Task: estimate the vdW-DF-C09 result for a nanosheet of SmSI-type ClHfN (1 monolayer).
Answer: EA 4.5 eV

Q: What does GGA-PBE give for a (010)-oriented surface of AlAsAuBr (Cc, monoclinic) (13.7 Å thick film)?
A: The EA is 3.5 eV.

Task: estimate the rVV10 result for a (110)-oriented surface of 3C-CSi (F-43m, cubic) (H-capped slab of thickness 15.4 Å).
Answer: EA 3.4 eV

Task: estimate the DFT-LDA result for the (110) surface of rutile SnO2 (P42/mnm) (16.8 Å film).
Answer: EA 7.0 eV
As measured, SnO2 (P42/mnm) has an electron affinity of 4.9 eV.

Task: estimate the r²SCAN result for a (001)-oriented surface of B1 PbS (8.9 Å thick film).
Answer: EA 3.3 eV
As measured, PbS (Fm-3m) has an electron affinity of 4.6 eV (300 K).

Task: estimate the GGA-PBEsol result for a (0001)-oriented surface of alpha-quartz GeO2 (P3_221, trigonal) (5.7 Å thick film).
Answer: EA 6.1 eV

Task: estimate the GGA-PBE result for a sheet of WMoTe4 (Pmmn) (1 layer).
Answer: EA 3.6 eV

Q: What does GGA-PBE give for a (11-20)-oriented surface of GeN2Zn (R3m, rhombohedral) (4.8 Å thick film)?
A: The EA is 5.1 eV.

Task: estimate the HSE06@PBE result for a sheet of Bi2Sb2SeTe5 (Cm) (1 layer).
Answer: EA 4.2 eV

Q: What does PBE0@PBE give for a (10-10) film of GaN (about 8 Å thick, with In for the outermost Ga)?
A: The EA is 4.0 eV.

Q: What does optB86b-vdW give for a nanosheet of brucite (H2MgO2) (5-layer-thick film)?
A: The EA is 1.6 eV.

Q: What does GGA-PBE give for a (10-10)-oriented surface of CSn (P6_3mc, hexagonal) (H-capped slab of thickness 9.2 Å)?
A: The EA is 2.8 eV.

Task: estimate the r²SCAN result for a sheet of MoSeTe (P-3m1) (1 layer) (remark: doubtful).
Answer: EA 3.5 eV

Q: What does GGA-PBE give for a nanosheet of InTe?
A: The EA is 3.9 eV.

Q: What does DFT-LDA give for a nanosheet of PtSSe (P2_1/m, monoclinic) (2-layer-thick film)?
A: The EA is 4.9 eV.

Q: What does HSE give for a (11-20)-oriented surface of Pb2SSe (R-3m, rhombohedral) (4.3 Å thick film)?
A: The EA is 2.9 eV.

Q: What does HSE06@PBE give for a (010)-oriented surface of AlAs2Ga2P (Imm2, orthorhombic) (12.0 Å thick film)?
A: The EA is 3.9 eV.

Q: What does PBEsol+D3(BJ) give for a nanosheet of BiSb3Se6 (Cm, monoclinic) (1 monolayer)?
A: The EA is 4.8 eV.

Task: estimate the DFT-LDA result for a (010)-oriented surface of Au2GeK2Se4 (Fddd, orthorhombic) (10.5 Å thick film).
Answer: EA 3.9 eV

Task: estimate the PBE+D4 result for a (110)-oriented surface of rock-salt AlN (11.5 Å thick film).
Answer: EA 3.4 eV
When AlN (P63mc) is measured, the electron affinity is 1.9 eV.

Task: estimate the RPBE+D3 result for a (110)-oriented surface of GeSiSn2 (C2/m, monoclinic) (H-capped slab of thickness 18.3 Å).
Answer: EA 4.1 eV

Task: estimate the DFT-LDA result for a (11-20)-oriented surface of BiSeTeTl (R3m, rhombohedral) (6.5 Å thick film).
Answer: EA 4.4 eV

Task: estimate the GGA-PBEsol result for a (11-20)-oriented surface of rhombohedral GaLaO3 (11.1 Å thick film).
Answer: EA 3.5 eV

Q: What does r2SCAN+D3(BJ) give for cadmium replacing aluminum (next to 1 Al and 3 S) in a sheet of Al2SSe (with 12.5% cadmium) (remark: doubtful)?
A: The EA is 6.2 eV.